DFT results

Formula  Symmetry  Case  Method  Remark  Result
TiSi2  Cmcm  free-standing 2.93 nm thick (010) film, 21 atomic layers, both faces Si-terminated and cut 1.99 Å above the next Ti layer, 300 K, current along [001]  r2SCAN  not checked against measurements  ballistic conductance divided by width (Gb/W) 16.6 G₀/nm; ballistic electrical conductance divided by cross-section area 0.439 ×10¹⁵ S/m²; ballistic conductance per area normalized to the bulk value 1.17; electrical conductivity normalized to the bulk value for the same constant relaxation time 1.07
Cu2Al3  #164  freestanding 1.23-nm-thick (11-20)-oriented thin film, 6 atomic layers, 300 K, current along [1-100]  RPBE on rescaled r2SCAN geometries  not checked against measurements  width-normalized ballistic conductance at ΔEF = -0.2 eV 9.56 G₀/nm; width-normalized ballistic conductance at ΔEF = -0.1 eV 8.32 G₀/nm; width-normalized ballistic conductance at ΔEF = +0.1 eV 8.66 G₀/nm; width-normalized ballistic conductance at ΔEF = +0.2 eV 9.55 G₀/nm
TaC  #225  freestanding 0.67-nm-thick (100)-oriented thin film, 3 atomic layers, 300 K, current along [011]  r2SCAN  not checked against measurements  ballistic conductance divided by width (Gb/W) 8.60 G₀/nm; ballistic electrical conductance divided by cross-section area 0.995 ×10¹⁵ S/m²; ballistic conductance per area normalized to the bulk value 0.927; electrical conductivity normalized to the bulk value for the same constant relaxation time 0.777
Au  #225  freestanding 0.71-nm-thick (111)-oriented thin film, 3 atomic layers, with 6.8 N atoms/nm² adsorbed in an ordered layer on the top face, 300 K, current along [10-1]  PBEsol on rescaled r2SCAN geometries  not checked against measurements  width-normalized ballistic conductance at ΔEF = -0.2 eV 4.65 G₀/nm; width-normalized ballistic conductance at ΔEF = -0.1 eV 4.92 G₀/nm; width-normalized ballistic conductance at ΔEF = +0.1 eV 4.55 G₀/nm; width-normalized ballistic conductance at ΔEF = +0.2 eV 3.75 G₀/nm
AuAl2  Fm-3m  free-standing 0.42 nm thick (110) film, 2 atomic layers, 300 K, current along [001]  RPBE on rescaled r2SCAN geometries  not checked against measurements  ballistic conductance divided by width (Gb/W) 3.76 G₀/nm; ballistic electrical conductance divided by cross-section area 0.676 ×10¹⁵ S/m²; ballistic conductance per area normalized to the bulk value 0.931; electrical conductivity normalized to the bulk value for the same constant relaxation time 0.775
CuAl2  #140  freestanding 3.11-nm-thick (110)-oriented thin film, 29 atomic layers, both faces Al-terminated and cut 1.35 Å above the next Al layer, with 4.9 N atoms/nm² adsorbed in an ordered layer on the top face, 300 K, current along [001]  PBEsol on rescaled r2SCAN geometries  not checked against measurements  ballistic conductance divided by width (Gb/W) 25.5 G₀/nm; ballistic electrical conductance divided by cross-section area 0.635 ×10¹⁵ S/m²; ballistic conductance per area normalized to the bulk value 0.556; electrical conductivity normalized to the bulk value for the same constant relaxation time 0.387; ballistic conductance relative to the clean film along the same crystal direction 0.702
TaSi2  #180  freestanding 0.22-nm-thick (0001)-oriented thin film, 1 atomic layer, 300 K, current along [10-10]  PBEsol on rescaled r2SCAN geometries  not checked against measurements; the relaxation wasn't fully converged  width-normalized ballistic conductance at ΔEF = -0.2 eV 5.54 G₀/nm; width-normalized ballistic conductance at ΔEF = -0.1 eV 6.57 G₀/nm; width-normalized ballistic conductance at ΔEF = +0.1 eV 5.75 G₀/nm; width-normalized ballistic conductance at ΔEF = +0.2 eV 4.79 G₀/nm
NbSi2  #180  freestanding 1.76-nm-thick (0001)-oriented thin film, 8 atomic layers, 300 K, current along [10-10]  RPBE on rescaled r2SCAN geometries  not checked against measurements  width-normalized ballistic conductance at ΔEF = -0.2 eV 8.85 G₀/nm; width-normalized ballistic conductance at ΔEF = -0.1 eV 8.81 G₀/nm; width-normalized ballistic conductance at ΔEF = +0.1 eV 9.36 G₀/nm; width-normalized ballistic conductance at ΔEF = +0.2 eV 9.27 G₀/nm
MoP  #187  freestanding 1.13-nm-thick (11-20)-oriented thin film, 7 atomic layers, with 5.6 O atoms/nm² adsorbed in an ordered layer on the top face, 300 K, current along [1-100]  PBEsol on rescaled r2SCAN geometries  not checked against measurements; functionals differ widely on its moments  ballistic conductance divided by width (Gb/W) 3.57 G₀/nm; ballistic electrical conductance divided by cross-section area 0.246 ×10¹⁵ S/m²; ballistic conductance per area normalized to the bulk value 0.397; electrical conductivity normalized to the bulk value for the same constant relaxation time 0.153
Mo  #229  freestanding 4.91-nm-thick (110)-oriented thin film, 22 atomic layers, 300 K, current along [001]  r2SCAN  not checked against measurements  width-normalized ballistic conductance at ΔEF = -0.2 eV 73.8 G₀/nm; width-normalized ballistic conductance at ΔEF = -0.1 eV 75.6 G₀/nm; width-normalized ballistic conductance at ΔEF = +0.1 eV 79.8 G₀/nm; width-normalized ballistic conductance at ΔEF = +0.2 eV 85.2 G₀/nm
Pt2Si  #139  freestanding 0.41-nm-thick (112)-oriented thin film, 2 atomic layers, 300 K, current along [1-10]  PBEsol on rescaled r2SCAN geometries  not checked against measurements  width-normalized ballistic conductance at ΔEF = -0.2 eV 3.25 G₀/nm; width-normalized ballistic conductance at ΔEF = -0.1 eV 3.34 G₀/nm; width-normalized ballistic conductance at ΔEF = +0.1 eV 3.44 G₀/nm; width-normalized ballistic conductance at ΔEF = +0.2 eV 3.36 G₀/nm
Os  #194  freestanding 0.65-nm-thick (0001)-oriented thin film, 3 atomic layers, with 7.7 N atoms/nm² adsorbed in an ordered layer on the top face, 300 K, current along [1-100]  PBEsol on rescaled r2SCAN geometries  not checked against measurements  width-normalized ballistic conductance at ΔEF = -0.2 eV 9.43 G₀/nm; width-normalized ballistic conductance at ΔEF = -0.1 eV 10.6 G₀/nm; width-normalized ballistic conductance at ΔEF = +0.1 eV 10.5 G₀/nm; width-normalized ballistic conductance at ΔEF = +0.2 eV 9.86 G₀/nm
ZrN  Fm-3m  free-standing 1.78 nm thick (110) film, 11 atomic layers, 300 K, current along [1-10]  r2SCAN  not checked against measurements; magnetic here, unlike the bulk, perhaps spuriously  width-normalized ballistic conductance at ΔEF = -0.2 eV 17.5 G₀/nm; width-normalized ballistic conductance at ΔEF = -0.1 eV 18.0 G₀/nm; width-normalized ballistic conductance at ΔEF = +0.1 eV 19.5 G₀/nm; width-normalized ballistic conductance at ΔEF = +0.2 eV 18.6 G₀/nm
Re  #194  freestanding 3.11-nm-thick (10-10)-oriented thin film, 26 atomic layers, both faces Re-terminated and cut 0.80 Å above the next layer, 300 K, current along [0001]  r2SCAN  not checked against measurements  ballistic conductance divided by width (Gb/W) 43.4 G₀/nm; ballistic electrical conductance divided by cross-section area 1.08 ×10¹⁵ S/m²; ballistic conductance per area normalized to the bulk value 0.716; electrical conductivity normalized to the bulk value for the same constant relaxation time 0.522
CoSi2  #225  freestanding 0.61-nm-thick (111)-oriented thin film, 6 atomic layers, both faces Si-terminated and cut 0.77 Å above the next Co layer, with 8.2 F atoms/nm² adsorbed in an ordered layer on the top face, 300 K, current along [10-1]  PBEsol on rescaled r2SCAN geometries  not checked against measurements  width-normalized ballistic conductance at ΔEF = +0.1 eV 4.09 G₀/nm
RhSi  #62  freestanding 1.91-nm-thick (001)-oriented thin film, 24 atomic layers, both faces Si-terminated and cut 0.93 Å above the next Rh layer, 300 K, current along [010]  RPBE on rescaled r2SCAN geometries  not checked against measurements  ballistic conductance divided by width (Gb/W) 9.82 G₀/nm; ballistic electrical conductance divided by cross-section area 0.393 ×10¹⁵ S/m²; ballistic conductance per area normalized to the bulk value 1.08; electrical conductivity normalized to the bulk value for the same constant relaxation time 1.01
Ta2Si  #140  freestanding 1.16-nm-thick (110)-oriented thin film, 11 atomic layers, both faces Ta-terminated and cut 0.75 Å above the next Si layer, 300 K, current along [1-1-1]  PBEsol + non-self-consistent spin-orbit coupling on rescaled r2SCAN geometries  not checked against measurements  ballistic conductance divided by width (Gb/W) 8.45 G₀/nm; ballistic electrical conductance divided by cross-section area 0.565 ×10¹⁵ S/m²; ballistic conductance per area normalized to the bulk value 1.92; electrical conductivity normalized to the bulk value for the same constant relaxation time 1.49
PtSi  #62  freestanding 1.45-nm-thick (010)-oriented thin film, 8 atomic layers, 300 K, current along [100]  PBEsol on rescaled r2SCAN geometries  not checked against measurements  width-normalized ballistic conductance at ΔEF = -0.2 eV 7.60 G₀/nm; width-normalized ballistic conductance at ΔEF = -0.1 eV 7.67 G₀/nm; width-normalized ballistic conductance at ΔEF = +0.1 eV 7.91 G₀/nm; width-normalized ballistic conductance at ΔEF = +0.2 eV 6.90 G₀/nm
Ru2Al3  I4/mmm  free-standing 1.43 nm thick (001) film, 10 atomic layers, both faces Al-terminated and cut 1.26 Å above the next Ru layer, 300 K, current along [010]  PBEsol on rescaled r2SCAN geometries  not checked against measurements  ballistic conductance divided by width (Gb/W) 9.10 G₀/nm; ballistic electrical conductance divided by cross-section area 0.494 ×10¹⁵ S/m²; ballistic conductance per area normalized to the bulk value 1.00; electrical conductivity normalized to the bulk value for the same constant relaxation time 1.10
Al3Ir  #194  freestanding 1.2-nm-thick (10-10)-oriented thin film, 10 atomic layers, both faces Al-terminated, 300 K, current along [0001]  r2SCAN  not checked against measurements; partly reconstructed from the ideal cut  ballistic conductance divided by width (Gb/W) 2.32 G₀/nm; ballistic electrical conductance divided by cross-section area 0.150 ×10¹⁵ S/m²; ballistic conductance per area normalized to the bulk value 0.450; electrical conductivity normalized to the bulk value for the same constant relaxation time 0.283
TaAs  #109  freestanding 4.1-nm-thick (001)-oriented thin film, 28 atomic layers, unlike faces with the top one Ta-terminated, 300 K, current along the more conductive in-plane <100> axis  RPBE on rescaled r2SCAN geometries  not checked against measurements; the relaxation wasn't fully converged  ballistic conductance divided by width (Gb/W) 8.96 G₀/nm; ballistic electrical conductance divided by cross-section area 0.168 ×10¹⁵ S/m²; ballistic conductance per area normalized to the bulk value 4.14; electrical conductivity normalized to the bulk value for the same constant relaxation time 3.12; majority-spin fraction of the ballistic conductance 48 %
NbAs  #109  freestanding 0.68-nm-thick (112)-oriented thin film, 6 atomic layers, unlike faces with the top one Nb-terminated, with 3.2 O atoms/nm² adsorbed in an ordered layer on the top face, 300 K, current along [1-10]  PBEsol on rescaled r2SCAN geometries  not checked against measurements; functionals differ widely on its moments  ballistic conductance divided by width (Gb/W) 1.76 G₀/nm; ballistic electrical conductance divided by cross-section area 0.202 ×10¹⁵ S/m²; ballistic conductance per area normalized to the bulk value 3.29; electrical conductivity normalized to the bulk value for the same constant relaxation time 0.921; ballistic conductance relative to the clean film along the same crystal direction 0.494
ScAl  #221  freestanding 2.87-nm-thick (100)-oriented thin film, 17 atomic layers, both faces Al-terminated, 300 K, current along [011]  RPBE on rescaled r2SCAN geometries  not checked against measurements  ballistic conductance divided by width (Gb/W) 14.9 G₀/nm; ballistic electrical conductance divided by cross-section area 0.398 ×10¹⁵ S/m²; ballistic conductance per area normalized to the bulk value 1.03; electrical conductivity normalized to the bulk value for the same constant relaxation time 0.970
Os2Al3  #139  freestanding 0.36-nm-thick (101)-oriented thin film, 6 atomic layers, both faces Al-terminated and cut 0.59 Å above the next Al layer, 300 K, current along [010]  RPBE on rescaled r2SCAN geometries  not checked against measurements  width-normalized ballistic conductance at ΔEF = -0.2 eV 1.69 G₀/nm; width-normalized ballistic conductance at ΔEF = -0.1 eV 2.52 G₀/nm; width-normalized ballistic conductance at ΔEF = +0.1 eV 2.20 G₀/nm; width-normalized ballistic conductance at ΔEF = +0.2 eV 1.48 G₀/nm
Al3Zr  #139  freestanding 0.71-nm-thick (110)-oriented thin film, D023 structure, 5 atomic layers, both faces Al-terminated, 300 K, current along [1-10]  r2SCAN  not checked against measurements  ballistic conductance divided by width (Gb/W) 3.85 G₀/nm; ballistic electrical conductance divided by cross-section area 0.423 ×10¹⁵ S/m²; ballistic conductance per area normalized to the bulk value 0.984; electrical conductivity normalized to the bulk value for the same constant relaxation time 0.528
PtAl2  Fm-3m  free-standing 3.15 nm thick (100) film, 21 atomic layers, both faces Al-terminated, 300 K, current along [011]  RPBE on rescaled r2SCAN geometries  not checked against measurements  ballistic conductance divided by width (Gb/W) 30.1 G₀/nm; ballistic electrical conductance divided by cross-section area 0.733 ×10¹⁵ S/m²; ballistic conductance per area normalized to the bulk value 0.846; electrical conductivity normalized to the bulk value for the same constant relaxation time 0.756
Pt  Fm-3m  free-standing 0.68 nm thick (111) film, 3 atomic layers, with 7.5 Cl atoms/nm² adsorbed in an ordered layer on the top face, 300 K, current along [10-1]  PBEsol  not checked against measurements; the adsorbed atoms are so close that they probably repel and overlap  ballistic conductance divided by width (Gb/W) 12.6 G₀/nm; ballistic electrical conductance divided by cross-section area 1.44 ×10¹⁵ S/m²; ballistic conductance per area normalized to the bulk value 0.674; electrical conductivity normalized to the bulk value for the same constant relaxation time 0.545; ballistic conductance relative to the clean film along the same crystal direction 0.753
HfN  #225  freestanding 2.25-nm-thick (100)-oriented thin film, 10 atomic layers, 300 K, current along [001]  r2SCAN  not checked against measurements  width-normalized ballistic conductance at ΔEF = -0.2 eV 26.7 G₀/nm; width-normalized ballistic conductance at ΔEF = -0.1 eV 26.5 G₀/nm; width-normalized ballistic conductance at ΔEF = +0.1 eV 28.1 G₀/nm; width-normalized ballistic conductance at ΔEF = +0.2 eV 27.8 G₀/nm